InScN2 (P3m1), ε = -3.6% along [0001], all other strain components zero
functional: WC
average electron effective mass: 0.20 m_e